Computed values

low-density a-InGaZnO4 (ρ = 5.24 g/cm³), O atom (bonded to 2 In and 1 Ga at 1.82 to 2.17 Å), defect-free, quenched sample 2 by HSE06 on r2SCAN geometries (remark: such values missed their lab check; a learned potential made the glass) -> quadrupole coupling C_Q of ¹⁷O 5.58 MHz
clean Si0.5Ge0.5(100)-p(2×2) with buckled dimers, surface Si atom (bonded to 3 Ge; 0.9 Å below the surface's top heavy atom) by HSE06 ΔSCF on r2SCAN+rVV10 geometries (remark: one random arrangement of the alloy; less sure, as electrons probably drifted into a level that the hole pulls down) -> core-level Si 2p3/2 binding energy (from the vacuum level, calibrated to one measured line) 104.51 eV, core-level Si 2p3/2 binding-energy shift (relative to the substrate's own line) 0.28 eV
Cl atom transfer from adsorbed AlCl2 to the Al-terminated Al3Ti(110) surface, leaving AlCl* by rev-vdW-DF2 -> Al-Cl distance in the transition state (breaking bond) 3.19 Å, magnitude of the transition state's imaginary frequency (rigid slab) 72 cm-1, net Bader charge on the adsorbate in the transition state -1.00 e, zero-point correction to the forward barrier -0.01 eV
unsupported 7-cation-layer ZrO2 (100) slab cleaved from the tetragonal P42/nmc phase, indexed on a 3.6 × 3.6 × 5.2 Å cell, bare by r2SCAN+rVV10 (remark: not checked against measurements; the k-mesh can miss a band edge) -> electron affinity (from the bulk band edge, mean of both faces) 1.55 eV
2H-MoSe2 (space group P63/mmc), As on Mo's site by HSE06 (remark: a charge may not be stable; a further charge may be stable; this method missed its lab check) -> highest stable charge 1 e, lowest stable charge -1 e
sinoite (Si2N2O), O–vacancy complex (ON–VSi), charge 0, spin 1/2, about C1 symmetry, nucleus: Si with 1 O at 1.61 Å and 3 N at 1.69 to 1.79 Å, 2.51 Å from the atom with the most spin by PBEsol on HSE06 geometries (remark: the isotropic part lacks core polarization) -> isotropic ²⁹Si hyperfine coupling a -12.6 MHz, axial ²⁹Si hyperfine coupling b (A∥ = a + 2b) -1.56 MHz
alpha-quartz SiO2 (space group P3_221, No. 154), substitutional Zr on the Si site (ZrSi), charge -1, spin 1/2, about C2 symmetry, nucleus: Si with 4 O at 1.60 to 1.62 Å, 4.96 Å from the atom with the most spin, mean of 2 alike by DD-PBE0 on HSE06 geometries (remark: a lower, rearranged state exists; the isotropic part lacks core polarization) -> isotropic ²⁹Si hyperfine coupling a -3.00 MHz, axial ²⁹Si hyperfine coupling b (A∥ = a + 2b) -0.20 MHz
C adatoms on the Si-terminated (011) surface of MnP-type RhSi (axes b < a < c), 1.58 nm² cell by optB88-vdW//rev-vdW-DF2 (remark: not checked against measurements) -> mean formation energy per adsorbate (0.6 per nm², against CH4(g) and H2(g)) 2.89 eV, mean formation energy per adsorbate (2.5 per nm², against CH4(g) and H2(g)) 2.82 eV
adsorbate-free Si(001)-(2x1), band of the rock of CH3 bonded to Si (mixed with the wag of SiH2 bonded to C and Si; 2 modes per cell) at the reacting site after the step SiH3CH3(g) → SiH2CH3* + H* (at the two atoms of one dimer (bare Si and bare Si)), 2.4 nm² cell by rev-vdW-DF2 (remark: not checked against measurements; the product may have lower forms) -> infrared intensity (per cell, field normal to the surface) 100 km/mol
amorphous oxide of In and Zn in the atomic ratio 1:2, Zn atom (bonded to 4 O; 3.68 Å from the defect) at interstitial H (charge -1; as a hydroxyl; nearest metals Zn at 2.3 Å, Zn at 2.4 Å, Zn at 2.5 Å, In at 2.8 Å and Zn at 3.0 Å) by r2SCAN (remark: not checked against measurements; a learned potential made the glass; metals trap two of the electrons, and in HSE06 such forms are almost never as stable as charge +1; without the cell's charged background, about 0.2 eV higher per unit of positive charge; with the core hole its sign may differ) -> initial-state Zn 1s binding-energy shift (relative to its element's mean in the defect-free film) 0.02 eV, initial-state Zn 1s binding-energy shift (relative to the same atom without the defect) 0.02 eV
vacant N site at the (11-20)-oriented 180° domain wall in w-AlN, the armchair inversion boundary, charge +1, one defect per 107 Å² of wall, wall moving held flat by HSE06 on r2SCAN+rVV10 geometries (remark: not checked against measurements; uncorrected for its images' field, which can attract the wall) -> barrier for the wall to step through the defect (easier direction) 1.813 eV, barrier for the wall to step through the defect (harder direction) 1.814 eV, highest overall climb for the wall to pass the defect (easier direction) 2.236 eV, highest overall climb for the wall to pass the defect (harder direction) 2.264 eV
polar orthorhombic (Pca21) Hf0.5Zr0.5O2 with Cr on 18.8% of the cation sites and compensating vacancies on 4.69% of the O sites, stress-free, one quasi-random Hf13Zr13Cr6O61 cell, single domain, axis 1 the long one and 3 along the polarization as counted from fluorite by r2SCAN (remark: not checked against measurements) -> piezoelectric constant d33,f of a clamped film (along c) -8.14 pm/V